First-principles data

compound & space group & method & net magnetization [μB/atom] \\
\hline
K₃InSbAs & Pmc2₁, no. 26 & r2SCAN & 0.00 \\